Simulation summary

Formula	Space group	Method	Result
CaY3Zr2N6	C2/m	r2SCAN meta-GGA	plasma frequency 3.78 eV; rms Fermi velocity 7.25 ×10⁵ m/s; resistivity times mean free path 25.6 ×10⁻¹⁶ Ω m²; lowest plasma frequency 3.19 eV; highest plasma frequency 4.10 eV; resistivity times mean free path along best axis 22.2 ×10⁻¹⁶ Ω m²
YRuCu intermetallic	#74	r2SCAN meta-GGA	absorption of a small sphere in water (400 to 700 nm) 14 μm²/μm³; absorption of a small sphere in water (700 to 1350 nm) 4.1 μm²/μm³
ZnInGaTe3S	#1	r²SCAN + SOC	valence spin splitting 13 meV; valence spin splitting coefficient α 0.45 eV Å; conduction spin splitting 9 meV; conduction spin splitting coefficient α 0.43 eV Å
In8Bi3 intermetallic	#12	r²SCAN+rVV10	band centre from the Fermi level (filled shells, Bi 6p) -2.91 eV
Ca2Pd5Au4 intermetallic	#69	r2SCAN meta-GGA	states at the Fermi level 0.41 per eV per atom
Li4RhGeO6	#5	HSE06 hybrid DFT	calculated least direct gap 1.72 eV
BaNi2Al5	Immm	r2SCAN meta-GGA	plasma frequency 4.42 eV; rms Fermi velocity 6.75 ×10⁵ m/s; resistivity times mean free path 18.3 ×10⁻¹⁶ Ω m²; lowest plasma frequency 3.65 eV; highest plasma frequency 5.58 eV; resistivity times mean free path along best axis 12.0 ×10⁻¹⁶ Ω m²
Cs2Li2HfTe4 (cesium lithium hafnium telluride)	#21	r²SCAN+rVV10	mean Bader charge (Cs) 0.79 e; mean Bader charge (Li) 0.87 e; mean Bader charge (Hf) 1.71 e; mean Bader charge (Te) -1.26 e